Calculated properties

formula & symmetry & case & method & remark & overall reaction energy per atom removed [eV] \\
\hline
surface-fluorinated monoclinic HfO2(-111) (F coverage: 18.3 atoms/nm²) & - & reaction Hf* + 4 F* + HI(g) → Hf vacancy + HfF3I(g) + HF(g) at a top Hf atom (originally bonded to already come out onto the surface, 6.3 Å from its site, and has 6 F), surface: rebuilt, cell area: 1.31 nm² & r²SCAN+rVV10 & this method missed its lab check on which materials etch; the surface has many rebuilt forms, and lower ones may exist; the surface is metastable, as it has a lower form & 3.16 \\
amorphous HfF4 & - & reaction Hf* + 4 F* + PMe3(g) → Hf vacancy + HfF4(PMe3)(g) at a top Hf atom (originally bonded to 6 F), 1.39 nm² cell & rev-vdW-DF2//r²SCAN+rVV10 & not checked against measurements; one site of one small amorphous model & 1.38 \\
fluorinated monoclinic HfO2(-111), with 18.3 F per nm² & - & reaction Hf* + 4 F* + 2 CO(g) → Hf vacancy + HfF4(CO)2(g) at a top Hf atom (originally bonded to already come out onto the surface, 6.3 Å from its site, and has 6 F), in a rebuilt form of the surface, 1.31 nm² cell & r²SCAN+rVV10 & not checked against measurements; the surface has many rebuilt forms, and lower ones may exist; the surface is metastable, as it has a lower form & 2.19 \\
crystalline AlF3 & R-3c & etch reaction AlF3(s) + HBr(g) → AlF2Br(g) + HF(g) & r²SCAN+rVV10 & - & 3.65 \\
bulk ZrF4 & C2/c & etch reaction ZrF4(s) + 2 CH4(g) → ZrF2(CH3)2(g) + 2 HF(g) & r²SCAN+rVV10 & - & 7.46 \\
crystalline ScF3 & Pm-3m & etch reaction ScF3(s) + 2 CH4(g) → ScF(CH3)2(g) + 2 HF(g) & ωB97M-V//r²SCAN+rVV10 & only r2SCAN+rVV10 has a lab check's verdict & 9.00 \\
LaF3 (0001) & - & reaction La* + 3 F* + 2 Hhfac(g) → La vacancy + LaF(hfac)2(g) + 2 HF(g) at a top La atom (originally bonded to 9 F), cell area 1.33 nm² & ωB97M-V//r²SCAN+rVV10 & r2SCAN+rVV10 missed its lab check on which materials etch & 5.41 \\
fluorinated alpha-Al2O3(0001), 15.3 F/nm² & - & reaction Al* + 3 F* + 3 CH4(g) → Al vacancy + Al(CH3)3(g) + 3 HF(g) at a top Al atom (originally bonded to 3 O and 3 F), cell area 1.37 nm² & rev-vdW-DF2//r²SCAN+rVV10 & r2SCAN+rVV10 missed its lab check on which materials etch & 9.74 \\
(100)-oriented β-ZrF4 surface & - & reaction Zr* + 4 F* + HNMe2(g) → Zr vacancy + ZrF3(NMe2)(g) + HF(g) at a top Zr atom (originally bonded to 6 F), cell area 1.54 nm² & ωB97M-V//r²SCAN+rVV10 & r2SCAN+rVV10 missed its lab check on which materials etch & 4.64 \\
six-coordinated surface site of GaF3(01-12) & - & reaction Ga* + 3 F* + 2 Al(CH3)3(g) → Ga vacancy + GaF(CH3)2(g) + 2 AlF(CH3)2(g) at a top Ga atom (originally bonded to 6 F), cell area 2.01 nm² & ωB97M-V//r²SCAN+rVV10 & r2SCAN+rVV10 missed its lab check on which materials etch & 1.64 \\
CuCl2 (001) & - & reaction Cu* + 2 Cl* + N2H4(g) → Cu vacancy + CuCl2(N2H4)(g) at a top Cu atom (originally bonded to 4 Cl), cell area 1.67 nm² & rev-vdW-DF2//r²SCAN+rVV10 & not checked against measurements; a lower magnetic state may exist; its electronic state is in doubt & 1.52 \\
fluorinated β-Ga2O3(010), with 11.6 F per nm² & - & reaction Ga* + 3 F* + HI(g) → Ga vacancy + GaF2I(g) + HF(g) at a top Ga atom (originally bonded to 3 F and 2 O), 1.37 nm² cell & r²SCAN+rVV10 & this method missed its lab check on which materials etch; the surface is metastable, as it has a lower form & 4.33 \\
crystalline InF3 & R-3c & etch reaction InF3(s) + 3 Hhfac(g) → In(hfac)3(g) + 3 HF(g) & ωB97M-V//r²SCAN+rVV10 & only r2SCAN+rVV10 has a lab check's verdict & 1.45 \\
δ-ZnCl2(100) surface & - & reaction Zn* + 2 Cl* + CO(g) → Zn vacancy + ZnCl2(CO)(g) at a top Zn atom (originally bonded to 4 Cl), cell area 1.82 nm² & ωB97M-V//r²SCAN+rVV10 & not checked against measurements & 2.37 \\
LaCl3 (10-10) & - & reaction La* + 3 Cl* + CH4(g) → La vacancy + LaCl2(CH3)(g) + HCl(g) at a top La atom (originally bonded to 8 Cl), cell area 1.96 nm² & rev-vdW-DF2//r²SCAN+rVV10 & r2SCAN+rVV10 missed its lab check on which materials etch & 7.17 \\
CaF2 (111) & - & reaction Ca* + 2 F* + CH4(g) → Ca vacancy + CaF(CH3)(g) + HF(g) at a top Ca atom (originally bonded to 7 F), cell area 1.52 nm² & rev-vdW-DF2//r²SCAN+rVV10 & r2SCAN+rVV10 missed its lab check on which materials etch & 8.62 \\
surface-fluorinated wurtzite ZnO(10-10), θ(F) = 11.9 nm⁻² & - & reaction Zn* + 2 F* + 2 NH3(g) → Zn vacancy + ZnF2(NH3)2(g) at a top Zn atom (originally bonded to 4 F and 1 O), cell area 1.34 nm² & r²SCAN+rVV10 & not checked against measurements; the surface is metastable, as it has a lower form & 0.92 \\
SnF4(001) & - & reaction Sn* + 4 F* + HNMe2(g) → Sn vacancy + SnF3(NMe2)(g) + HF(g) at a top Sn atom (originally bonded to 6 F), 1.65 nm² cell & RPBE//r²SCAN+rVV10 & r2SCAN+rVV10 missed its lab check on which materials etch & 1.86 \\
MgCl2 (10-14) & - & reaction Mg* + 2 Cl* + HI(g) → Mg vacancy + MgClI(g) + HCl(g) at a top Mg atom (originally bonded to 5 Cl), cell area 1.56 nm² & HSE06-D3(BJ)//r²SCAN+rVV10 & r2SCAN+rVV10 missed its lab check on which materials etch & 3.37 \\
adatom on Ir(111) & - & reaction Ir* + 3 Hhfac(g) → Ir(hfac)3(g) + 1.5 H2(g) at the added Ir atom (originally bonded to 3 Ir), cell area 1.59 nm² & r²SCAN+rVV10 & not checked against measurements & -1.28 \\
LiF(100) & - & reaction Li* + F* + Ga(NMe2)3(g) → Li vacancy + Li(NMe2)(g) + GaF(NMe2)2(g) at a top Li atom (originally bonded to 5 F), 1.18 nm² cell & ωB97M-V//r²SCAN+rVV10 & r2SCAN+rVV10 missed its lab check on which materials etch & 5.10 \\
crystalline NiCl2 & R-3m & etch reaction NiCl2(s) + 2 PF3(g) → NiCl2(PF3)2(g) & HSE06-D3(BJ)//r²SCAN+rVV10 & only r2SCAN+rVV10 has a lab check's verdict & 1.16 \\
bare NiO(100) surface & - & reaction Ni* + 2 HCl(g) + 2 NMe3(g) → Ni vacancy holding 2 H + NiCl2(NMe3)2(g) at a top Ni atom (originally bonded to 5 O), cell area 1.38 nm² & r²SCAN+rVV10 & not checked against measurements & -2.03 \\
crystalline MgO & Fm-3m & etch reaction MgO(s) + 2 HCl(g) + CO(g) → MgCl2(CO)(g) + H2O(g) & HSE06-D3(BJ)//r²SCAN+rVV10 & only r2SCAN+rVV10 has a lab check's verdict & 1.19 \\
CoCl2(10-14) & - & reaction Co* + 2 Cl* + 2 pyridine(g) → Co vacancy + CoCl2(py)2(g) (py = pyridine) at a top Co atom (originally bonded to 5 Cl), 1.49 nm² cell & RPBE//r²SCAN+rVV10 & not checked against measurements & -0.86 \\
ZnF2(110) & - & reaction Zn* + 2 F* + PMe3(g) → Zn vacancy + ZnF2(PMe3)(g) at a top Zn atom (originally bonded to 5 F), 1.65 nm² cell & r²SCAN+rVV10 & not checked against measurements & 2.90 \\
Co bulk & P63/mmc & etch reaction Co(s) + 3 CO(g) → Co(CO)3(g) & r²SCAN+rVV10 & - & -0.56 \\
YF3 (010) & - & reaction Y* + 3 F* + 2 SiH4(g) → Y vacancy + YH2F(g) + 2 SiH3F(g) at a top Y atom (originally bonded to 8 F), cell area 1.66 nm² & HSE06-D3(BJ)//r²SCAN+rVV10 & r2SCAN+rVV10 missed its lab check on which materials etch & 8.53 \\